Computed values

| Crystal | Symmetry | Method | V/N [Å³ per atom] |
|---|---|---|---|
| AgNSr6 | C2/m | r2SCAN+D3(BJ) | 39 |
| B4InNP4 | R3m | r2SCAN+SOC | 13 |